First-principles data

[r²SCAN ΔSCF on r²SCAN+rVV10 geometries] α-cristobalite SiO2(101) slab with single (Q3) silanols at a coverage of 4.9 nm⁻², C atom (in C2H6GaO3; bonded to 2 H, O and Ga) of the adsorbed product of the step O-GaMe2* + O3 → O-GaMe(CH2-OOOH)* (earlier: GaMe3 binds at O-H and loses Me as CH4), coverage 0.61 per nm² (remark: its lab check passed, but had no case like this; the product may have lower forms): C 1s BE (vs. E_vac of the adsorbate-free surface, one-point calibration to experiment) = 290.74 eV